Simulation summary

GGA-PBEsol run on CrSbF6 [R-3, no. 148], sheared by +1.5% between the [1-100] and [0001] axes finished: maximum local spin moment = 2.508 μ_B, E_strained − E_unstrained = 0.368 meV per atom, shear stress τ = 0.523 GPa
M06-SX run on Co3CdN [Pm-3m, no. 221] finished: maximum local spin moment = 1.459 μ_B
DFT-LDA run on Ba2OsBiO6 [R-3], -1.5% uniaxial strain along [1-100] (remark: not the ground state) finished: maximum local spin moment = 1.782 μ_B
mTASK run on chalcopyrite AgFeSe2 finished: maximum local spin moment = 3.821 μ_B